DFT results

We ran PBEsol on Sr2RuAlO6 (Fm-3m) ((001) in-plane biaxial strain of +1%) (remark: not the ground state) and found that its magnetic moment is 0.26 Bohr magnetons per atom.
When LaAgF4 (P4/mmm) is calculated with PBEsol, the unit cell dimension a is 4.038 Å, the c-axis lattice parameter is 5.736 Å, the D_calc is 5.732 g/cm^3 and the mean NN distance is 2.434 Å.
We ran HSE03 on fcc Cu and found that its theoretical band-gap energy is 0.00 eV. Experimentally, it has a band gap of 0 eV (a metal, no gap).
When Li2RhGa (F-43m) ((001) in-plane biaxial strain of -2.4%) is calculated with N12 (remark: doubtful: the differences between the cells may be largely numerical noise or rounding; without LO-TO splitting), the highest Γ-point phonon frequency is 515 cm^-1.